First-principles data

- Ca impurity in 250-nm-thick Ga21In15N36 with a doping concentration of 3 × 10¹⁶ cm⁻³: SRH generation in a device model with HSE06 levels and capture coefficients log10 of the dark current -25.5 A/cm²
- Te in 7 µm of silicon, doped to 6e14 cm⁻³: drift-diffusion with capture rates from HSE06-corrected PBE levels and PBE couplings log10 of the dark current -18.6 A/cm²